With PET-OMAD-S (machine-learned potential), we obtain for ordered MgS₀.₅Te₀.₅ (110) (I4̄2d, no. 122) (thickness t = 10.7 Å) a surface formation energy of 0.45 J m-2.
With AM05, we obtain for CaLa₄N₄ (001) (I4/m, no. 87) (thickness t = 7.9 Å) (remark: doubtful: it includes the strain energy of another functional's geometry) a surface formation energy of 0.76 J m-2.
With r²SCAN, we obtain for ordered Mg₀.₂₅Cd₀.₅Hg₀.₂₅Te (112̄0) (P3m1, no. 156) (thickness t = 4.6 Å) a surface formation energy of 0.21 J m-2.
Calculations on LaFe₂Si (112̄0) (R3̄m, no. 166) (thickness t = 4.0 Å) with r²SCAN yield a surface formation energy of 1.49 J m-2.
With r²SCAN, we obtain for the (0001) surface of Ru (R-3m) (17.1 Å film) a surface formation energy of 2.67 J m-2.
Calculations on K₂Pb₂Ge₂O₇ (101̄0) (P3̄, no. 147) (thickness t = 10.0 Å) with r²SCAN yield a surface formation energy of 0.67 J m-2.
Calculations on TaCrGe (101̄0) (P6̄2m, no. 189) (thickness t = 5.8 Å) with r²SCAN yield a surface formation energy of 2.20 J m-2.
With PBEsol, we obtain for MgCd₂Se₃ (010) (Imm2, no. 44) (thickness t = 19.2 Å) a surface formation energy of 0.35 J m-2.
With PET-MAD-S 1.6+D3(BJ) (machine-learned potential), we obtain for Cu₂HgGeS₂Se₂ (110) (Fmm2, no. 42) (thickness t = 5.6 Å) a surface formation energy of 0.56 J m-2.
Calculations on the (11-20) surface of Hf2Ti2C3N (R-3m) (7.9 Å film) with HSE06 (remark: doubtful: it includes the strain energy of another functional's geometry) yield a surface formation energy of 3.43 J m-2.
With HSE06, we obtain for FeIr₃Zn₂ (010) (Cmmm, no. 65) (thickness t = 19.0 Å) (remark: doubtful: it includes the strain energy of another functional's geometry) a surface formation energy of 2.43 J m-2.
Calculations on Zr₃Fe₂Ir (110) (P4/mmm, no. 123) (thickness t = 9.0 Å) with LDA (remark: doubtful: it includes the strain energy of another functional's geometry) yield a surface formation energy of 2.39 J m-2.
Calculations on hcp elemental barium (101̄0) (thickness t = 11.3 Å) with optB88-vdW (remark: doubtful: it includes the strain energy of another functional's geometry) yield a surface formation energy of 0.42 J m-2.
Calculations on Ni₃CuAl₃ (112̄0) (R3m, no. 160) (thickness t = 4.0 Å) with EAM (force field) yield a surface formation energy of 1.53 J m-2.
Calculations on Sr₂CdSb₂ (100) (Cmc2₁, no. 36) (thickness t = 9.5 Å) with LDA (remark: doubtful: it includes the strain energy of another functional's geometry) yield a surface formation energy of 0.80 J m-2.
With N12, we obtain for MnRuCoSn (110) (F4̄3m, no. 216) (thickness t = 8.6 Å) (remark: doubtful: it includes the strain energy of another functional's geometry) a surface formation energy of 2.00 J m-2.